{"formula": "w-AlN", "case": "Alᵢ×, biaxial ε∥ = +1% on (0001), 36 atoms/cell", "xc": "PBE", "maximum local spin moment [μ_B]": 0.484}
{"formula": "Sn₄S₆TeSe", "sg": "#6", "xc": "LDA", "formation energy from the elements [eV per atom]": -0.50}
{"formula": "Si", "sg": "P-1", "xc": "GFN1-xTB (tight binding)", "calculated width of the largest electronic gap close to EF [eV]": 0.417, "calculated energy gap between occupied and unoccupied states [eV]": 0.417, "expt.": "Si (diamond, Fd-3m): band gap 1.14 eV (298 K)"}
{"formula": "Al₃GaP₂N₂", "sg": "#36", "xc": "PBE", "atomic volume [Å³ per atom]": 15.3}
{"formula": "ruthenium nickel silicide (RuNiSi₂)", "sg": "#123", "case": "(110) face, 4.1 Å slab", "xc": "PBEsol", "E_surf [J m⁻²]": 1.37}
{"formula": "Co-Ga compound Co₃Ga", "sg": "#194", "case": "Al_Ga, 1 in every 6 substituted", "xc": "MACE-MPA-0 (machine-learned potential)", "substitution energy [eV]": -0.47}
{"formula": "TiSiC₂", "sg": "#186", "case": "Hᵢ×, 32-site supercell", "xc": "r2SCAN", "remark": "doubtful", "total spin moment per cell [μ_B]": 0.200, "maximum local spin moment [μ_B]": 0.098}
{"formula": "Hf3TiO8", "sg": "Immm", "xc": "HSEsol", "calculated Eg^dir [eV]": 4.280}
{"formula": "tungsten molybdenum nitride (WMoN₂)", "sg": "#156", "case": "V_Mo×, 36-site supercell", "xc": "PBEsol", "density of states within about 0.4 eV of the Fermi energy [states/eV per atom]": 0.541}
{"formula": "MgGeN₂", "sg": "#156", "xc": "PET-OMat-S (machine-learned potential)", "elastic stiffness c44 [GPa]": 56.90}
{"formula": "Co-Al compound CoAl₂", "case": "(001)-oriented film, t ≈ 8 Å, outermost Al atoms replaced with Ga", "xc": "PBEsol", "mean nearest-neighbour distance [Å]": 2.489, "distance between the outermost atomic planes [Å]": 6.911, "distance from a substituent to the closest unsubstituted atom of the slab [Å]": 2.537}
{"formula": "3C-SiC", "case": "P_Si, 1 in every 27 substituted", "xc": "r2SCAN+D3(BJ)-ATM", "remark": "doubtful", "total spin moment per cell [μ_B]": 0.287, "maximum local spin moment [μ_B]": 0.003}
{"formula": "NiFe", "sg": "P4/nmm", "case": "(110) surface, 7.0 Å film", "xc": "PBE", "work function [eV]": 4.49}
{"formula": "Si₂CGe(112̄0) surface", "sg": "#160", "case": "6.9 Å slab", "xc": "PBE", "mean nearest-neighbour distance [Å]": 2.014, "film thickness (nucleus to nucleus) [Å]": 6.818, "shortest interatomic distance [Å]": 1.844}
{"formula": "indium gallium aluminum phosphide (In₃GaAl₂P₆)", "sg": "#156", "case": "V_In× (site 1 of 3), 36-site supercell", "xc": "PBEsol+D3(BJ)", "remark": "doubtful", "calculated width of the largest electronic gap close to EF [eV]": 0.350}
{"formula": "WMoS₂O₂", "case": "2D slab", "xc": "revPBE", "formation energy from the elements [eV per atom]": -1.29}